Simulation summary

harmonic transition-state theory on rev-vdW-DF2 run on the reaction Ru(CO)5* → Ru(CO)4* + CO* on Ru(0001) precovered with 5.0 O per nm², 1.59 nm² cell (remark: this method missed its lab check on clean surfaces' barriers; a ligand is bound by another atom than usual; an adsorbed state may be short-lived; may be too fast, as any rise to the separated fragments isn't counted) finished: log10(k1/s⁻¹), forward step, T = 200 °C = 12.6, log10(k1/s⁻¹), forward step, T = 300 °C = 12.6, log10(k1/s⁻¹), forward step, T = 400 °C = 12.6
PBEsol on r2SCAN+rVV10 geometries run on free-standing rutile (P42/mnm) SnO2(110) slab with 6 cation layers, 2×1 surface cell, unpassivated, 2 N substituting O plus 1 O vacancy per 43 Å² cell, dopants in the outermost cation layer (remark: the same calculation in r2SCAN+rVV10 missed its lab check) finished: dopant segregation energy with respect to the film centre (negative if favourable) = -1.083 eV per N
DFT (r2SCAN) run on a-Ga-Zn-O (cation ratio Ga:Zn = 5:1), Ga atom (neighbours O at 1.82, 1.86 and 1.88 Å; nearest metal Ga at 2.67 Å; 2.57 Å from the defect) with the most spin in its sphere at an O vacancy holding one H (charge 0; as H on metal; the missing O was bonded to 2 Ga and 1 Zn; nearest metals Ga at 1.8 Å, Zn at 2.0 Å, Ga at 2.2 Å, Ga at 2.6 Å and Ga at 2.8 Å) (remark: not checked against measurements; a learned potential made the glass; it may ionize in a larger cell; this method's Ga and In couplings were 30 to 70% too small in two measured radicals; the isotropic part lacks core polarization; this form is never the stable one in HSE06) finished: Fermi contact term of the ⁶⁹Ga nucleus = 1777 MHz, smallest-magnitude principal component of the ⁶⁹Ga HFC tensor = 1716 MHz, intermediate-magnitude ⁶⁹Ga A-tensor principal component = 1718 MHz, largest-magnitude principal value of the ⁶⁹Ga hyperfine tensor = 1896 MHz
r2SCAN-D4//ωB97X-D3(BJ) run on the gas-phase dissociative electron attachment e⁻ + Ti(NMe2)3(SMe) → Ti(NMe2)2(SMe)⁻ + NMe2 (remark: not checked against measurements) finished: reaction threshold energy from thermochemistry at 0 K = 2.89 eV
optB88-vdW//rev-vdW-DF2 run on the reaction SiHCl3* → SiHCl2* + Cl* on Si-terminated IrSi(011) (axes b < a < c) precovered with 19.1 Ir per nm², 1.57 nm² cell (remark: the same calculation in rev-vdW-DF2 missed its lab check on clean surfaces' barriers; an adsorbed state may be short-lived; the surface itself rearranges; the saddle is mainly another motion than the bond's breaking) finished: activation energy of the reverse reaction from the separately adsorbed products = 1.89 eV
r2SCAN+rVV10 run on SiH3(NMe2) adsorbed on bare monoclinic ZrO2(001), molecular adsorption, coverage 0.93 nm⁻² (remark: the surface is metastable, as it has a lower form; at best metastable, as a reacted form is lower in r2SCAN+rVV10) finished: closest bonding distance of adsorbate N to surface Zr = 2.31 Å, closest bonding distance of adsorbate H to surface Zr = 2.03 Å, closest bonding distance of adsorbate Si to surface O = 1.73 Å, largest change in Si–H bond distance upon adsorption = 0.261 Å, largest change in Si–N bond distance upon adsorption = 0.150 Å, largest change in C–N bond distance upon adsorption = 0.024 Å
LC-ωPBE-D3(BJ)/SMD//B3LYP-D4 with no outer waters run on the aqueous half-reaction [SnCl2(OH)2(H2O)2] + 2 H⁺ + 2 e⁻ ⇌ [SnCl2(H2O)] + 3 H2O (remark: the same calculation in ωB97M-V/SMD missed its lab check; the method's mean absolute error on like measurements is 0.44 V) finished: standard reduction potential vs. SHE = 0.37 V
DFT (r2SCAN) run on tantalum phosphide in I4_1md, tetragonal, unsupported (001) film with a thickness of 1.14 nm, made, asymmetric slab of 8 atomic layers, ordered Cl adlayer (9 atoms/nm²) on the Ta-terminated top surface finished: density of states at the Fermi energy per conductor atom = 0.307 states/(eV atom)
rev-vdW-DF2 run on a single Y adatom on bare TiN(100) (remark: the same calculation in r2SCAN+rVV10 missed its lab check on metal adatoms; the program warned about an electronic state) finished: E_ads (vs. isolated atom, negative = bound) = -2.925 eV
r2SCAN on r2SCAN+rVV10 geometries run on (101)-oriented α-cristobalite SiO2 with a single-silanol surface concentration of 4.9 × 10¹⁴ cm⁻², O atom (in a molecule with no bond to the surface; bonded to H and Si; accepting 2 H bonds from O, donating an H bond to O) of intact adsorbed SiMe3(OH), at a coverage of 0.61/nm² finished: ground-state Bader charge of O = -1.46 e, net Bader charge of the core-ionized oxygen atom, core-hole charge included = -0.86 e, gain in QTAIM electron population of the adsorbate due to the core hole (exaggerates the charge transfer) = 0.13
rev-vdW-DF2 run on the reaction SiHCl3* → SiHCl2* + Cl* on Si-terminated NbSi2(10-12) precovered with 9.1 Cl per nm², 1.53 nm² cell (remark: the layer has a lower arrangement that the search missed; the surface itself rearranges; counts from the reactant's rearranged layer; the top may be too high, as its layer is in a higher form than the reactant's; the search may have missed a lower arrangement of the layer; may include a further rebuilding of the surface) finished: length of the breaking Cl-Si bond in the transition state = 2.38 Å, abs(ν_imag) at the TS, rigid slab = 38 cm^-1, net Bader charge of the adsorbate at the transition state = -0.36 e, change in forward activation energy on including zero-point energy = -0.02 eV
PBEsol ΔSCF on r2SCAN+rVV10 geometries run on Ir(111)-(2×2) with 0.25 ML of O in fcc sites, C atom (bonded to 3 H and B; one of 3 alike) of intact adsorbed BMe3, at a coverage of 0.98/nm² (remark: not checked against measurements) finished: core-level C 1s binding-energy shift (relative to C bonded to 3 H and B in gaseous BMe3, after adding the adsorbate-free surface's work function) = -2.26 eV
DFT (r2SCAN) run on InSb (F-43m) with S on 1.56% of the Sb sites (2.3×10²⁰ cm⁻³), periodic array of neutral dopants, at the undoped r2SCAN+rVV10 lattice, no spin-orbit coupling (remark: not checked against measurements) finished: ratio of free-electron concentration to dopant concentration = 1
r2SCAN molecular dynamics run on Sb2Te3, recoiling Sb atom, tetradymite structure, bonded to 6 Te, 140-atom cell at 0 K, at r2SCAN+rVV10's lattice, kicked along [-0.49 -0.51 1 -0.26], 24° from pointing at a bonded neighbour, on a line that passes 1.3 Å from the Te atom 2.9 Å ahead, one trajectory after a recoil of 13.1 eV finished: time at which the potential energy reaches its maximum = 299.2 fs, distance between the recoiling atom and its original site at the time of maximum PE = 2.96 Å, closest approach between any two antimony atoms in the cell = 2.70 Å, minimum Sb–Te distance reached in the cell = 2.14 Å, closest approach between any two tellurium atoms in the cell = 2.50 Å
r2SCAN molecular dynamics run on initially bare amorphous HfO2, then modified (added HF: 10.0 per nm²), recoil ejection of HF from the surface, kick along the outward normal to the group HF as a whole, which has 1 F-Hf bond to the surface and whose F lies 1.84 Å below the highest atom, 1.19 nm² cell at 0 K (remark: not checked against measurements; may be off, as the trajectory didn't conserve energy well; a learned potential made the glass) finished: outward translational energy of desorbed HF (estimated, 1.57 eV recoil) = 0.06 eV
r2SCAN on r2SCAN+rVV10 geometries run on bare cubic TaN(100), distorted, surface Ta atom (bonded to 5 N, and to Se of the adsorbate; 0.6 Å below the adsorbate-free surface's top heavy atom) beside reacted H2Se (split into HSe (on Ta) and H (on N)), coverage 0.65 per nm² (remark: the thin slab distorts; the surface is metastable, as it has a lower form; other products may be lower) finished: ground-state Bader charge of Ta = 1.81 e, net Bader charge of the core-ionized tantalum atom, core-hole charge included = 1.29 e
r2SCAN+rVV10 run on surface-chlorinated α-Al2O3(0001) with terminal Cl and bridging OH coverages of 5.1 and 5.1 nm⁻², respectively, etch step *AlCl + HF(g) → *AlCl-F + H (on 1 O) (HF splitting its H-F bond), simulation cell of 1.37 nm² (remark: the saddle may be that of another motion; charges from the smooth valence density) finished: Bader charge of the reacting O atom at the transition state = -1.65 e, Bader charge of the reacting Al atom at the transition state = 2.48 e, Bader charge of the reacting F atom at the transition state = -0.83 e, Bader charge of the reacting H atom at the transition state = 0.78 e
DFT (r2SCAN) run on amorphous In-Ga-Zn oxide (In:Ga:Zn = 3:2:1), O atom (bonded to 3 In; 3.84 Å from the defect) at interstitial H (charge -1; as a hydroxyl; nearest metals Ga at 2.3 Å, In at 2.3 Å, In at 2.6 Å, In at 2.9 Å and Ga at 2.9 Å) (remark: such values missed their lab check; a learned potential made the glass; it may ionize in a larger cell; metals trap two of the electrons, and in HSE06 such forms are almost never as stable as charge +1) finished: ¹⁷O quadrupole coupling C_Q (eQV_zz/h) = 1.93 MHz, asymmetry parameter η of the electric field gradient tensor = 0.54
harmonic transition-state theory on optB88-vdW//rev-vdW-DF2 run on the reaction Rh(EtCp)(chd)* → Rh(cyclo[CH2CHCHCHCHCH])(EtCp)* + H* on Rh(211) precovered with 7.9 O per nm², 1.78 nm² cell, chd: 1,3-cyclohexadiene (remark: the same calculation in rev-vdW-DF2 missed its lab check on clean surfaces' barriers; the layer rearranges into a higher form than its reference, and a lower one may exist; may be too fast, as any rise to the separated fragments isn't counted) finished: log10 of the reactive sticking coefficient at 300 °C, neglecting site blocking by the layer = -3.7
r2SCAN+rVV10 run on bare anatase TiO2(101), W atom (bonded to 6 C) of intact adsorbed W(CO)6, coverage 0.86 per nm² finished: shortest W–C bond = 2.02 Å, maximum bond distance r_max(W–C) = 2.06 Å, vertical position with respect to the top non-H surface atom prior to adsorption = 3.5 Å
DFT (r2SCAN) run on α-Ga2O3 (R-3c) with a 3.12% In fraction on the Ga sublattice (1.3×10²¹ cm⁻³), periodic neutral impurities, r2SCAN lattice of the undoped host, spin-orbit coupling neglected (remark: not checked against measurements) finished: doped-to-undoped conduction band velocity ratio at the filling level for one electron per dopant, corrected for supercell band folding = 1, unfolded conduction-band spectral weight at the Fermi level expected for one electron per dopant = 99 %, relative In weight in conduction-band states at the one-electron-per-dopant filling level = 2.9 %, contribution of the replaced host atom to the conduction band before doping, at the Fermi level for one electron per dopant = 1.6 %
DFT (r2SCAN) run on amorphous InGaZnO4 (cooled at 3 K/ps), O atom (bonded to 2 In and 1 Zn; 3.94 Å from the defect) at an O vacancy (charge +2; the missing O was bonded to 3 Ga; nearest metals Ga at 1.6 Å, Ga at 2.1 Å, Ga at 2.7 Å, Ga at 2.7 Å and In at 3.2 Å) (remark: such values missed their lab check; a learned potential made the glass; includes a lasting rearrangement of the glass) finished: ¹⁷O quadrupole coupling C_Q (eQV_zz/h) = 6.20 MHz, asymmetry parameter η of the electric field gradient tensor = 0.30
ωB97M-V/SMD//B3LYP-D4 run on Si–O bond cleavage in the low-k organosilicate cluster model Si(CH3)2(OH)–OSi(OH)3 by HF with H3PO4 in aqueous solution, 1 M pre-complexed etchant, +3 explicit H2O, associative route (remark: this method missed its lab check) finished: gas-phase electronic term ΔE‡_gas of the Gibbs energy of activation at 25 °C = -40.5 kJ/mol, continuum solvation contribution to ΔG‡ at 25 °C = 49.2 kJ/mol, ZPE contribution to ΔG‡ at 25 °C = 12.7 kJ/mol, thermal enthalpy term ΔH‡_therm of the Gibbs energy of activation at 25 °C = -3.9 kJ/mol, entropic barrier −TΔS‡ at 25 °C = 65.2 kJ/mol
DFT (r2SCAN) run on a-Ga-Zn-O (cation ratio Ga:Zn = 1:2), O atom (bonded to 2 Ga and 1 Zn; 3.61 Å from the defect) (the lower in coupling of 2 such) at an O vacancy (charge +2; the missing O was bonded to 4 Zn; nearest metals Zn at 2.2 Å, Zn at 2.6 Å, Zn at 2.8 Å, Ga at 3.1 Å and Zn at 3.3 Å) (remark: such values missed their lab check; a learned potential made the glass; includes a lasting rearrangement of the glass; the sign means little, as η is near 1) finished: ¹⁷O quadrupole coupling C_Q (eQV_zz/h) = -4.03 MHz, asymmetry parameter η of the electric field gradient tensor = 0.90